crystal, symmetry, method, static dielectric constant
Tl2Ni(H2P2O7)2·2H2O, P-1, r2SCAN+U+rVV10 and HSE06, 8